Computed values

Formula; Space group; Case; Functional; Result; measured
alpha-Si3N4; P31c; -0.5% uniaxial strain along [0001]; PW91; CBM effective mass 0.68 m_0; Si3N4 (amorphous): electron mass 0.5 m_e (film, approximate value)
IrSe2; P-3m1; +1.2% biaxial strain in the (0001) plane; SCAN; "D(EF) 0.604 states/eV per atom; average Fermi velocity 4.392 10⁵ m/s"; -
Cs2AgGaF6; Fm-3m; -; PET-OMAD-S (machine-learned potential); "polycrystalline longitudinal sound velocity 3.513 km/s; polycrystalline shear wave velocity 1.599 km/s; θD^el 209.8 K"; -
CaFeOS; Cmc2_1; -; MS2; total magnetic moment per atom 0.00 μB per atom; -